crystal & system & method & remark & areal number density of film Al to electrode Co contacts [per nm²] & smallest interatomic separation between film-side Al and electrode-side Co [angstrom] & mean contact distance d(Al_film–Co_electrode) [angstrom] & area-normalized count of contacts between Al in the film and Al in the electrode [per nm²] & shortest interatomic distance between aluminum in the film and aluminum in the electrode [angstrom] & mean contact length d$_{mean}$ between the film's aluminum and the electrode's aluminum [angstrom] \\
\hline
a shorted capacitor of wurtzite AlN (0001) between CoAl(110) electrodes & 8 cation planes thick, CsCl-type CoAl strained to fit the film, abrupt single-domain model, at the interface that the polarization points away from & r2SCAN+rVV10 & not checked against measurements & 7.2 & 2.58 & 2.66 & 9.6 & 2.73 & 2.78 \\